Calculated properties

A sheet of 3R-MoSe2 [R3m] (3 layers) was studied in PW91 (remark: doubtful), where its E_vac − E_CBM equals 4.00 eV.